Simulation summary

DFT-LDA gives CdMg5S3Te3 in P3m1 a hole mass (harmonic mean over directions) of 0.330 m_e.
GGA-PBEsol predicts that Ca2Au2Pb in P4/mbm (-1% uniaxial strain along [110]) has a density of states within about 0.2 eV of the Fermi level of 0.390 states/eV per atom.
GGA-PBEsol gives ZnIn2Se4 in I-4 (+2% biaxial strain in the (001) plane, other dimensions held) (remark: doubtful: the pseudopotential, basis or grid may have caused an error) an energy relative to the unstrained cell of 6.459 meV/atom.
LAK gives Hg4Sb in R-3m (at 4.5 GPa) a computed band gap of 0.00 eV.